Simulation summary

Compound & Symmetry & Case & Functional & Remark & Total energy with respect to the P3m1 structure [meV/atom] \\
\hline
6H-silicon carbide & P6$_{3}$mc & initial space group P63mc, form 1 & LDA & doubtful: it includes the strain energy of another functional's geometry & -0.19 \\